HgZnSe2 (Pmn21) | r2SCAN+rVV10 | E(VB) − E(VB−1) 0.19 eV